Calculated properties

Within DFT (PBEsol), PtCo3 in I4/mmm is found to have a density of states within about 0.2 eV of the Fermi level of 1.122 states/eV per atom, a spin polarisation near the Fermi level of -70.55 %, a shear modulus (Hill average) of 111.5 GPa, a Young's modulus (Hill average) of 290.3 GPa, an elastic constant C11 of 322.3 GPa and an elastic constant C12 of 201.6 GPa. Within DFT-LDA, AgAuSr in P-6m2 is found to have an elastic constant C13 of 40.85 GPa, an elastic constant C33 of 50.97 GPa, an elastic constant C44 of 28.02 GPa, a Poisson's ratio (Hill average) of 0.325, a longitudinal speed of sound in a polycrystal of 3.158 km/s and a transverse speed of sound in a polycrystal of 1.608 km/s.